Computed values

With transition-state theory on optB88-vdW//r2SCAN+rVV10, we obtain for the reaction [C2H5S]* + Ru(tmm)(CO)3 → [C2H5S]Ru(tmm)(CO)2* + CO (Ru(tmm)(CO)3 = tricarbonyl(trimethylenemethane)ruthenium) at a full inhibitor layer of diethyl disulfide (bound by Et2S2 → 2 C2H5S*; 2.5 per nm²) on clean (0001) facet of Ru (1.57 nm² periodic slab, gas held at 10 Pa) (remark: not checked against measurements; from a constrained structure, not a true saddle; with estimated vibrations) a log k (base 10, k in s⁻¹) for the surface reaction from the adsorbed state at 250 °C of -17.1.

Calculations on H2 adsorbed on Si(100)-(2×1), with one H on each dimer atom, carrying the product of MoOCl4 → MoOCl3* + Cl* (opening one of the surface's Si-Si bonds) (cell footprint 1.18 nm²) with transition-state theory on HSE06-D3(BJ)//r2SCAN+rVV10 (remark: not checked against measurements; the precursor's own reaction is doubtful) yield a log10 of the first-order rate constant for molecular desorption in s⁻¹ at 150 °C of 12.8, a log10 of the first-order rate constant for molecular desorption in s⁻¹ at 250 °C of 12.8, a log10 of the first-order rate constant for molecular desorption in s⁻¹ at 350 °C of 12.7 and a log10 of the first-order rate constant for molecular desorption in s⁻¹ at 450 °C of 12.7.

Calculations on MoCl5 adsorbed on bare tetragonal W₂N(001), β-Mo₂N-type (cell footprint 1.46 nm²) with transition-state theory on optB88-vdW//r2SCAN+rVV10 (remark: not checked against measurements; its electronic state is in doubt; the slab has a lower form) yield an activation energy for molecular desorption from the Arrhenius equation at 250 °C of 7.01 eV, a log10 of the first-order rate constant for molecular desorption in s⁻¹ at 150 °C of -63.8, a log10 of the first-order rate constant for molecular desorption in s⁻¹ at 250 °C of -47.9, a log10 of the first-order rate constant for molecular desorption in s⁻¹ at 350 °C of -37.0 and a log10 of the first-order rate constant for molecular desorption in s⁻¹ at 450 °C of -29.2.

With r2SCAN+rVV10, we obtain for the reaction Si2Cl6 → Si(SiCl3)Cl2* + Cl* at a full inhibitor layer of aniline (bound by aniline → C6H6N* + ½ H2; 2.7 per nm²), less one molecule per cell, on clean (110) facet of W (cell footprint 1.48 nm²) (remark: other bonds change too) a Bader partial charge on the reacting Si atom in the transition-state structure of 0.51 e and a Bader partial charge on the reacting Cl atom in the transition-state structure of -0.63 e.

Calculations on the reaction N-H* + MoO2Cl2 → N-MoO2Cl* + HCl on θ-TaN(0001) slab with a complete layer of NH sitting where the next N atoms would be (cell footprint 0.89 nm²) with optB88-vdW//r2SCAN+rVV10 (remark: r2SCAN+rVV10 missed its lab check on barriers; crowded by its periodic images; its electronic state is in doubt; the adsorbed molecule is an ion) yield an ETS − EIS, with the adsorbed state as initial state (IS) of 0.98 eV.

Calculations on the reaction Ge-H* + MoOCl4 → Ge-MoOCl3* + HCl on Si₀.₅Ge₀.₅(100) surface in which each Si–Ge dimer has OH on Si and H on Ge, with the OH alternating between the two sides of the row (cell footprint 1.22 nm²) with r2SCAN+rVV10 (remark: this method missed its lab check on barriers; one random arrangement of the alloy) yield an energy of the transition state with respect to the separated reactants of -0.78 eV.

With rev-vdW-DF2//r2SCAN+rVV10, we obtain for the reaction [C2H5O]* + MoO2Cl2 → Cl* + [C2H5O]MoO2Cl at a full inhibitor layer of ethanol (bound by EtOH + OH* → C2H5O* + H2O; 3.4 per nm²), less one molecule per cell, on a-MoO₃ with 4.1 OH/nm² (Mo native oxide model) (cell footprint 1.46 nm²) (remark: not checked against measurements; from a constrained structure, not a true saddle; one patch of a glass that a learned potential made; the constraint may raise the top; the products lie above the transition state) an energy of the transition state with respect to the separated reactants of -0.13 eV.

With transition-state theory on optB88-vdW//r2SCAN+rVV10, we obtain for the reaction Mo(C6H6)2 → Mo(C6H6)* + C6H6* on bare Cu(111) (0.88 nm² cell, gas at 10 Pa) (remark: r2SCAN+rVV10 missed its lab check on sticking probabilities; a by-product's leaving isn't counted; a lower path may exist; a structure isn't fully relaxed; crowded by its periodic images; the product can fall back, so it assumes a further step that takes 1 s; with estimated vibrations) a log10(r_net / s⁻¹) per site at 150 °C, competing reactions neglected of -8.2, a log10(r_net / s⁻¹) per site at 250 °C, competing reactions neglected of -6.3, a log10(r_net / s⁻¹) per site at 350 °C, competing reactions neglected of -5.1 and a log10(r_net / s⁻¹) per site at 450 °C, competing reactions neglected of -4.3.

Calculations on MoCl5 adsorbed on a full inhibitor layer of trimethoxy(phenyl)silane (bound by SiPh(OMe)3 + H* → SiC8H11O2* + CH4O; 1.8 per nm²) on amorphous Al₂O₃ with 7.2×10¹⁴ OH/cm² (1.11 nm² periodic slab, gas held at 10 Pa) with transition-state theory on r2SCAN+rVV10 (remark: not checked against measurements; one patch of a glass that a learned potential made; the slab has a lower form; with estimated vibrations) yield a log10 θeq of the intact molecule at 400 °C, neglecting reactions of -6.6.

With transition-state theory on r2SCAN+rVV10, we obtain for bis(cyclopentadienyl)ruthenium adsorbed on clean TiC(100) surface (cell footprint 1.21 nm²) (remark: not checked against measurements) an activation energy for molecular desorption from the Arrhenius equation at 250 °C of 0.58 eV, a log10 of the pre-exponential for desorption of the adsorbed molecule without reaction, in s⁻¹, at 250 °C of 15.9, a log10 of the first-order rate constant for molecular desorption in s⁻¹ at 150 °C of 9.0, a log10 of the first-order rate constant for molecular desorption in s⁻¹ at 250 °C of 10.4, a log10 of the first-order rate constant for molecular desorption in s⁻¹ at 350 °C of 11.2 and a log10 of the first-order rate constant for molecular desorption in s⁻¹ at 450 °C of 11.8.

Calculations on dimethylbis(methylcyclopentadienyl)hafnium adsorbed on bare TiN(100) (1.78 nm² cell) with transition-state theory on rev-vdW-DF2//r2SCAN+rVV10 (remark: not checked against measurements) yield an activation energy for molecular desorption from the Arrhenius equation at 250 °C of 0.88 eV, a log10 of the first-order rate constant for molecular desorption in s⁻¹ at 150 °C of 7.5, a log10 of the first-order rate constant for molecular desorption in s⁻¹ at 250 °C of 9.6, a log10 of the first-order rate constant for molecular desorption in s⁻¹ at 350 °C of 10.9 and a log10 of the first-order rate constant for molecular desorption in s⁻¹ at 450 °C of 11.9.

With r2SCAN+rVV10, we obtain for the reaction O-H* + MoCl5 → O-MoCl4* + HCl at a full inhibitor layer of acetylacetone (enol) (bound by Hacac + OH* → C5H7O2* + H2O; 3.3 per nm²) on amorphous HfO₂ with 6.7×10¹⁴ OH/cm² (cell footprint 1.19 nm²) (remark: not checked against measurements; from a constrained structure, not a true saddle; one patch of a glass that a learned potential made) an energy of the transition state with respect to the separated reactants of 0.01 eV and a ΔETS = ETS(with inhibitor) − ETS(without inhibitor), best site on each surface of 1.95 eV.